[r2SCAN] Cu-for-Co substitution at the Σ5 (310)[001] STGB of fluorite CoSi2, Co substitutional site, 1.3 Å off the boundary plane, 1 solute/0.89 nm² (remark: not checked against measurements): segregation energy E_seg (zero: solute substituting in bulk CoSi2, negative: bound) = 0.09 eV
[r2SCAN] Cl substituting for Co at the coincidence interface of Si-terminated CoSi2(111) with Ta-terminated WC-type TaN(0001), solute occupying the most compressed Co site, one per 0.86 nm², surface cells matched 7:12, rotated by 10.9°, TaN strained -2.2% and -2.2% (remark: not checked against measurements; an idealized interface, with no sites tried inside the TaN): segregation energy E_seg (zero: solute substituting in bulk CoSi2, negative: bound) = 0.60 eV